First-principles data

Compound  Symmetry  Case  Method  E_vac − E_F [eV]
Ca2PtAu intermetallic  No. 38  (0 1 0) surface, 7.8 Å thick  HSE12s  3.03